DFT results

According to r2SCAN+rVV10, a 4-atom Au cluster on bare wurtzite ZnO(10-10) (unreacted with the surface) (remark: this method missed its lab check; a larger cell may hold a lower, longer shape) has an energy of the heaped or upright form less the flat-lying form of 0.24 eV.

According to RPBE, Cu(100)-supported Al6 cluster (unreacted with the surface) (remark: the same calculation in r2SCAN+rVV10 missed its lab check; a larger cell may hold a lower, longer shape) has an energy of the heaped or upright form less the flat-lying form of 0.45 eV.

At the r2SCAN+rVV10 level, W_2 on TiN(111) with the next N plane completely substituted by NH groups (unreacted with the surface) (remark: this method missed its lab check; rests on an intact structure that is metastable against reacting with the surface; an idealized termination) shows an energy of the heaped or upright form less the flat-lying form of 1.12 eV.

According to r2SCAN+rVV10, W(110)-supported Cu6 cluster (unreacted with the surface) (remark: this method missed its lab check) has an energy of the heaped or upright form less the flat-lying form of 1.07 eV.

According to r2SCAN+rVV10, the TiC(100)-supported Ta_3 cluster (bare support) (unreacted with the surface) (remark: this method missed its lab check; rests on an intact structure that is metastable against reacting with the surface) has an energy of the heaped or upright form less the flat-lying form of 3.00 eV.

According to r2SCAN+rVV10, 3-atom Rh cluster on a free-standing MoS<sub>2</sub> monolayer with 1/16 of the top-layer S atoms removed (unreacted with the surface) (remark: this method missed its lab check) has an energy of the heaped or upright form less the flat-lying form of 1.86 eV.

According to HSE06+D3(BJ)//r2SCAN+rVV10, Sn_6 cluster on low-cristobalite SiO<sub>2</sub>(101) with 4.9 single silanol groups per square nanometre (unreacted with the surface) (remark: the same calculation in r2SCAN+rVV10 missed its lab check; the flat form isn't level) has an energy of the heaped or upright form less the flat-lying form of -1.32 eV.

According to PBEsol, the RuO<sub>2</sub>(110)-supported Ir_6 cluster (bare support) (unreacted with the surface) (remark: the same calculation in r2SCAN+rVV10 missed its lab check; the slab's magnetism may be an artefact) has an energy of the heaped or upright form less the flat-lying form of -0.18 eV.

According to r2SCAN+rVV10, the GaN(10-10)-supported Pt_4 cluster (bare support) (unreacted with the surface) (remark: this method missed its lab check) has an energy of the heaped or upright form less the flat-lying form of 0.16 eV.

At the PBEsol level, Pt2 cluster adsorbed on the bare WC(0001) surface with W termination (unreacted with the surface) (remark: the same calculation in r2SCAN+rVV10 missed its lab check) shows an energy of the heaped or upright form less the flat-lying form of 4.05 eV.

At the PBEsol level, a 5-atom Mo cluster on bare cubic TaN(100), distorted (unreacted with the surface) (remark: the same calculation in r2SCAN+rVV10 missed its lab check; rests on an intact structure that is metastable against reacting with the surface; a soft, vacancy-free slab, unlike the real crystal) shows an energy of the heaped or upright form less the flat-lying form of -0.28 eV.

According to PBEsol, an adsorbed tungsten cluster of 5 atoms on single-layer MoSe<sub>2</sub> (unreacted with the surface) (remark: the same calculation in r2SCAN+rVV10 missed its lab check) has an energy of the heaped or upright form less the flat-lying form of -2.57 eV.

According to r2SCAN+rVV10, Ag_4 on Si(111) terminated with 1 ML CH<sub>3</sub>, counted as one CH<sub>3</sub> per top Si atom (unreacted with the surface) (remark: this method missed its lab check; the flat form may be barely stable, or a saddle) has an energy of the heaped or upright form less the flat-lying form of -0.10 eV.

At the r2SCAN+rVV10 level, a 3-atom Rh cluster on Ag(111) (unreacted with the surface) (remark: this method missed its lab check) shows an energy of the heaped or upright form less the flat-lying form of 1.61 eV.

At the rev-vdW-DF2 level, the MgO(100)-supported In_6 cluster (bare support) (unreacted with the surface) (remark: the same calculation in r2SCAN+rVV10 missed its lab check) shows an energy of the heaped or upright form less the flat-lying form of 0.36 eV.

According to PBEsol, Ru(0001)-supported Cu3 cluster (unreacted with the surface) (remark: the same calculation in r2SCAN+rVV10 missed its lab check) has an energy of the heaped or upright form less the flat-lying form of 1.68 eV.

At the PBEsol level, Mo(110)-supported Pd4 cluster (unreacted with the surface) (remark: the same calculation in r2SCAN+rVV10 missed its lab check) shows an energy of the heaped or upright form less the flat-lying form of 1.99 eV.

According to rev-vdW-DF2, the AlN(10-10)-supported Ir_4 cluster (bare support) (unreacted with the surface) (remark: the same calculation in r2SCAN+rVV10 missed its lab check; a larger cell may hold a lower, longer shape; the flat form isn't level) has an energy of the heaped or upright form less the flat-lying form of 0.54 eV.

At the PBEsol level, Rh cluster with 5 atoms on Rh(111) (unreacted with the surface) (remark: the same calculation in r2SCAN+rVV10 missed its lab check; its magnetic state differs between methods) shows an energy of the heaped or upright form less the flat-lying form of 0.97 eV.

According to HSE06+D3(BJ)//r2SCAN+rVV10, 6-atom Rh nanocluster on adsorbate-free beta-Si<sub>3</sub>N<sub>4</sub>(0001) (unreacted with the surface) (remark: the same calculation in r2SCAN+rVV10 missed its lab check; a larger cell may hold a lower, longer shape; rests on an intact structure that is metastable against reacting with the surface; the surface is metastable, as it has a lower form) has an energy of the heaped or upright form less the flat-lying form of 1.34 eV.

According to r2SCAN+rVV10, a 6-atom Au cluster on bare tetragonal W2N(001), of the β-Mo2N type (unreacted with the surface) (remark: this method missed its lab check; the slab's magnetism may be an artefact; the surface is metastable, as it has a lower form; the flat form isn't level) has an energy of the heaped or upright form less the flat-lying form of 1.73 eV.

According to rev-vdW-DF2, the InP(110)-supported Al_6 cluster (bare support) (unreacted with the surface) (remark: the same calculation in r2SCAN+rVV10 missed its lab check; may include a change of the surface itself; rests on an intact structure that is metastable against reacting with the surface; the flat form isn't level) has an energy of the heaped or upright form less the flat-lying form of 0.18 eV.

At the r2SCAN+rVV10 level, a 5-atom Ru cluster on bare β-Mo2N(001) (unreacted with the surface) (remark: this method missed its lab check; the slab's magnetism may be an artefact) shows an energy of the heaped or upright form less the flat-lying form of 0.10 eV.

According to rev-vdW-DF2, platinum cluster (n = 6) on a bare alpha-phase Al<sub>2</sub>O<sub>3</sub>(0001) substrate (unreacted with the surface) (remark: the same calculation in r2SCAN+rVV10 missed its lab check; the flat form may be barely stable, or a saddle; the flat form isn't level) has an energy of the heaped or upright form less the flat-lying form of -0.13 eV.

At the PBEsol level, Ir(111)-supported Ta6 cluster (unreacted with the surface) (remark: the same calculation in r2SCAN+rVV10 missed its lab check; a larger cell may hold a lower, longer shape) shows an energy of the heaped or upright form less the flat-lying form of 0.71 eV.

According to RPBE, a 3-atom Ir cluster on Ta(110) (unreacted with the surface) (remark: the same calculation in r2SCAN+rVV10 missed its lab check) has an energy of the heaped or upright form less the flat-lying form of 3.55 eV.

According to PBEsol, the ZrN(100)-supported Au_4 cluster (bare support) (unreacted with the surface) (remark: the same calculation in r2SCAN+rVV10 missed its lab check) has an energy of the heaped or upright form less the flat-lying form of 0.81 eV.

According to r2SCAN+rVV10, Pt(111)-supported W6 cluster (unreacted with the surface) (remark: this method missed its lab check; rests on an intact structure that is metastable against reacting with the surface; the program warned about an electronic state) has an energy of the heaped or upright form less the flat-lying form of 0.21 eV.

At the r2SCAN+rVV10 level, a 3-atom Ag cluster on monolayer 1T-HfS2 (unreacted with the surface) (remark: this method missed its lab check) shows an energy of the heaped or upright form less the flat-lying form of -0.34 eV.

At the r2SCAN+rVV10 level, tungsten cluster (n = 2) on a bare alpha-phase MoO<sub>3</sub>(010) substrate (unreacted with the surface) (remark: this method missed its lab check; a much lower form may have been missed) shows an energy of the heaped or upright form less the flat-lying form of 3.82 eV.

At the rev-vdW-DF2 level, a 6-atom Au cluster on monolayer h-BN (unreacted with the surface) (remark: the same calculation in r2SCAN+rVV10 missed its lab check) shows an energy of the heaped or upright form less the flat-lying form of 0.12 eV.

At the PBEsol level, a supported Ag_5 cluster on bare m-HfO<sub>2</sub>(-111) (unreacted with the surface) (remark: the same calculation in r2SCAN+rVV10 missed its lab check; the heaped form may be barely stable, or a saddle) shows an energy of the heaped or upright form less the flat-lying form of 0.18 eV.